First-principles data

LaHg2 (P6/mmm, No. 191), (11-20) slab, d_slab = 10.0 Å by PBEsol => near-Fermi-level density of states (DOS, window half-width ≈ 0.2 eV) 0.921 states/eV per atom
Ru4Co4Au (I4/mmm, No. 139) by HSE06 => near-Fermi-level density of states (DOS, window half-width ≈ 0.4 eV) 0.691 states/eV per atom, mixing energy relative to Ru4Au5 and Ru4Co5 in the I4/mmm structure 535.0 meV/atom
Ti6Co5Ir (Immm, No. 71) by HSE06 => computed electronic band gap 0.00 eV
La2Se2HF (P-6m2) by TPSS => computed max. energy gap near EF 1.916 eV, computed highest occupied to lowest unoccupied eigenvalue gap 1.916 eV
GeFCl (P1) by r2SCANh => computed max. energy gap near EF 5.052 eV, computed highest occupied to lowest unoccupied eigenvalue gap 5.052 eV
Cd2HgZnTe4 (Pm, No. 6), Hg_Te[0] (next to 1 Cd, 1 Hg and 2 Zn), 32 atoms/cell by PBEsol => computed max. energy gap near EF 0.486 eV, computed highest occupied to lowest unoccupied eigenvalue gap 0.486 eV
Mg2Zn3S4Se (Cm), neutral S vacancy (site 2 of 4), 30-atom cell, from the pure elements by vdW-DF-cx (remark: doubtful: it includes the strain energy of another functional's geometry) => energy of formation 4.07 eV
Sr2Pd4As3 (I-4m2, No. 119), (1 0 0) slab, d_slab = 4.3 Å by HSE06 => computed electronic band gap 0.00 eV
Ti2TaNi2Al5 (P4/mbm, No. 127) by PBEsol (remark: without LO-TO splitting) => maximum zone-center phonon frequency (no LO-TO splitting) 471 cm⁻¹
PdAuAl4, (101) slab, thickness ≈ 14 Å, indexed as {111} in the underlying cubic cell, Ga substituted for the outermost Al by HSE06 => E_vac − EF 4.43 eV
Pt5InBi (P4/mmm, No. 123), Sn_Bi, 1 of 4 replaced by r2SCAN+SOC => near-Fermi-level density of states (DOS, window half-width ≈ 0.4 eV) 0.383 states/eV per atom
Ni2CuGe4 (R-3m, No. 166), (10-11) slab, d_slab = 9.8 Å by r2SCAN => surface formation energy 0.95 J/m^2
BaCaAg2Te2F2 (P4mm, No. 99) by PBEsol => mean atomic volume 22.0 Å^3/atom
Ag4Zn4In3Ga (P3m1, No. 156) by PBEsol => ρ_calc 8.580 g cm⁻³, nearest-neighbor distance averaged over all atoms 2.752 angstrom, unit cell dimension a 6.100 angstrom, unit-cell edge length c 6.648 angstrom, average distance from Ga to its 12 nearest neighbors 2.946 angstrom, average distance from In to its 12 nearest neighbors 2.988 angstrom
Ti2MoS6, two-dimensional structure by PBEsol => E_vac − EF 6.06 eV
Ra2PdO3 (Immm, No. 71) by r2SCAN => computed highest occupied to lowest unoccupied eigenvalue gap 0.110 eV
MgPd7Te2 (I4/mmm) by TM => near-Fermi-level density of states (DOS, window half-width ≈ 0.4 eV) 0.457 states/eV per atom
SbSeCl (R-3m, No. 166), Sn_Sb, 1 of 8 replaced by rVV10 (remark: doubtful: the moment doesn't fit the electron count, so bands are partly filled on this k-mesh) => computed max. energy gap near EF 0.288 eV, computed highest occupied to lowest unoccupied eigenvalue gap 0.000 eV
AuCuIn2Sn4 (P3m1, No. 156), Sn_Cu[0], 32 atoms/cell by r2SCAN => mean outward relaxation of the nearest neighbours around the defect 0.257 angstrom, largest displacement magnitude among host-lattice atoms 1.023 angstrom
InGaCrAlO6 (R3, No. 146) by PBEsol => B0 208 GPa
BaIrIn2 (Cmcm, No. 63) by HSE06 (remark: doubtful: it includes the strain energy of another functional's geometry) => formation enthalpy -0.46 eV atom⁻¹
Nb2Sn3S7Se3 (Cm), sheet, 2 layers by rVV10 (remark: doubtful) => VBM depth below vacuum 5.85 eV
Cr3Co, (001) slab, approx. thickness: 8 Å, orientation: {110} (parent cubic basis) by PBEsol+DMFT => largest persistent d-electron local moment in the paramagnet 1.668 μB, highest instantaneous on-site magnetic moment of the d electrons 2.691 μB, quasiparticle mass enhancement 2.220
BaAu2AgGa (I-4m2), neutral Ga vacancy, 25-atom cell, from the pure elements by MACE-MPA-0 (machine-learned potential) => energy of formation 0.71 eV
MgZrAl (P-62m), (10-10) surface, 6.8 Å film by LDA => computed electronic band gap 0.00 eV
Cu6Al (R-3m, No. 166), (11-20) slab, d_slab = 6.5 Å by HISS => E_vac − EF 4.25 eV
Sc7BiTe2Se2 (P1, No. 1), dopant pair: middle by PBEsol => near-Fermi-level density of states (DOS, window half-width ≈ 0.4 eV) 0.912 states/eV per atom
HfZr2S2TeSe3 (Cm) by HSE06+D3(BJ) (remark: doubtful: it includes the strain energy of another functional's geometry) => formation enthalpy -1.54 eV atom⁻¹
Sr3Nb2O7 (I4/mmm) by r2SCAN => unit cell dimension a 4.022 angstrom, unit-cell edge length c 20.74 angstrom
CoNi4Cu5 (C2/m, No. 12), (1 0 0) slab, d_slab = 12.4 Å by WC (remark: doubtful: it includes the strain energy of another functional's geometry) => surface formation energy 2.63 J/m^2
Mo2Mn3Co (R-3m, No. 166) by WC => mean atomic volume 11.9 Å^3/atom
LaAuBi2 (P4/nmm, No. 129), Ni_Au, 1 of 8 replaced by r2SCAN => near-Fermi-level density of states (DOS, window half-width ≈ 0.4 eV) 0.434 states/eV per atom